HSE06 on r2SCAN geometries run on a-InGaZnO (In:Ga:Zn = 2:1:2), H atom (neighbours Zn at 1.63 Å (which has 3 O), Zn at 1.72 Å (3 O); nearest O at 2.85 and 2.87 Å) at an O vacancy holding two H (charge 0; as two H on metals; the missing O was bonded to 1 In, 1 Ga and 2 Zn; nearest metals Zn at 2.0 Å, Zn at 2.0 Å, Ga at 2.5 Å, In at 2.8 Å and Zn at 3.1 Å) (remark: such values missed their lab check, which had only other elements; a learned potential made the glass; includes a lasting rearrangement of the glass) finished: ²H C_Q = 0.059 MHz, quadrupole asymmetry parameter η = 0.59
r²SCAN run on a-InGaZnO (In:Ga:Zn = 2:2:1), H atom (of a hydroxyl; nearest O at 0.969 and 2.32 Å; its O has Zn at 1.99 Å (which has 4 O), In at 2.26 Å (6 O), In at 2.47 Å (4 O)) at interstitial H (charge -1; as a hydroxyl; nearest metals Zn at 2.2 Å, In at 2.5 Å, In at 2.6 Å, Ga at 2.7 Å and Zn at 2.7 Å) (remark: such values missed their lab check, which had only other elements; a learned potential made the glass; metals trap two of the electrons, and in HSE06 such forms are almost never as stable as charge +1; includes a lasting rearrangement of the glass) finished: ²H C_Q = 0.292 MHz, quadrupole asymmetry parameter η = 0.04